## CaV3O5 [P2_1/m]
r2SCAN+U results
avg. Bader vol. (Ca): 10.7 Å³
avg. Bader vol. (V): 8.4 Å³
avg. Bader vol. (O): 11.8 Å³

## NaScCrCl6 [C2/c]
r2SCAN+U+rVV10 results
avg. Bader vol. (Na): 9.3 Å³
avg. Bader vol. (Sc): 9.6 Å³
avg. Bader vol. (Cr): 11.4 Å³
avg. Bader vol. (Cl): 30.6 Å³

## MnAu3 [I4/mmm]
r²SCAN results
avg. Bader vol. (Mn): 11.2 Å³
avg. Bader vol. (Au): 18.9 Å³

## Ti3TaW [C2/m]
r²SCAN results
avg. Bader vol. (Ti): 12.2 Å³
avg. Bader vol. (Ta): 22.7 Å³
avg. Bader vol. (W): 25.5 Å³